formula & symmetry & case & method & result \\
\hline
La5Pt3 & P63/mcm & - & DFT (r2SCAN) & real dielectric function ε1(633 nm) -13; imaginary relative permittivity (2nk) at 633 nm 15 \\
BaRh4B4 & P4_2/n & - & DFT (r2SCAN) & enthalpy of formation -0.46 eV/atom \\
NaFeS2 & C2/m & - & r²SCAN+rVV10 & mean net atomic charge of Na from Bader analysis 0.88 e; mean net atomic charge of Fe from Bader analysis 1.06 e; mean net atomic charge of S from Bader analysis -0.97 e \\
Ag2InGaTe4 & I-42m & - & r²SCAN+rVV10 & effective hole mass parallel to the ab plane 0.42 m_e; m*h,∥c 0.50 m_e \\
Mn2ZrWO8 & Cmmm & - & r²SCAN+U shifted to the HSE06 gap & static refractive index n(0) 2.26; optical dielectric constant 5.10; RI at 589 nm 2.35; optical anisotropy Δn in the long-wavelength limit 0.313; birefringence at a wavelength of 589 nm 0.343; direct-transition absorption onset at α = 1 × 10⁴ cm⁻¹ 2.93 eV \\
rhombohedral CsGeCl3 & R3m & - & r²SCAN with spin–orbit coupling & VB spin splitting 6 meV; linear spin-splitting coefficient for holes 0.24 eV Å; conduction-band spin-orbit splitting ΔSO 0.16 eV; spin-orbit-induced spin splitting in the conduction band 51 meV; k-linear conduction-band spin-splitting coefficient 0.75 eV Å \\
Cs3As2F9 & P-3m1 & - & r²SCAN shifted to the HSE06 gap & static refractive index n(0) 1.58; optical dielectric constant 2.49; RI at 589 nm 1.60; optical anisotropy Δn in the long-wavelength limit 0.035; birefringence at a wavelength of 589 nm 0.044; Abbe number (νd) 34 \\
WMoC & P21/c & - & DFT (r2SCAN) & ħω_p (intraband, unscreened) 4.68 eV; unscreened plasma energy (minimum over polarisation directions) 4.08 eV; −Re(ε)/Im(ε) at a wavelength of 633 nm 0.04; αs (opaque sample) 37 %; light transmittance τv of a 10 nm layer 20 %; hyperbolic window width 0.00 eV \\
Rb2K2Sb2O5 & Cm & 121Sb Mössbauer spectroscopy & DFT (r2SCAN) & average Mössbauer isomer shift (IS) referenced to InSb 0.54 mm/s \\
Zn3MoN4 & Pmn2_1 & - & DFT (r2SCAN) & B0 160 GPa \\
Y3ScIr4 & P4/mmm & - & DFT (r2SCAN) & second-order elastic constant C11 209 GPa; second-order elastic constant C12 94.7 GPa; second-order elastic constant C13 130 GPa; second-order elastic constant C33 211 GPa; second-order elastic constant C44 63.0 GPa; second-order elastic constant C66 58.8 GPa \\
V12Ge3Si & Pmmm & - & DFT (r2SCAN) & magnetic moment 0.15 μB per atom \\
ScRh6Ge4 & P-6m2 & - & DFT (r2SCAN) & Ge 4p PDOS per atom integrated over occupied states 2.7; centre of gravity of the occupied Ge 4p states with respect to the Fermi energy -4.13 eV \\
Fe13Co3 & P4/mmm & - & DFT (r2SCAN) & Fe 3d PDOS per atom integrated over occupied states 6.8; centre of gravity of the occupied Fe 3d states with respect to the Fermi energy -2.41 eV; Co 3d PDOS per atom integrated over occupied states 7.8; centre of gravity of the occupied Co 3d states with respect to the Fermi energy -2.49 eV \\
PdPtZn6 & P4/mmm & - & DFT (r2SCAN) & interband ε2 at 0.5 eV 62; interband ε2 at 0.75 eV 31; interband ε2 at 1 eV 14; interband ε2 at 1.25 eV 6.7; interband ε2 at 1.5 eV 4.6; interband ε2 at 2 eV 7.0 \\
MgCo6Ga5 & Immm & - & DFT (r2SCAN) & first-neighbor distance r(Co–Ga) 2.45 Å; first-neighbor distance r(Mg–Co) 2.54 Å \\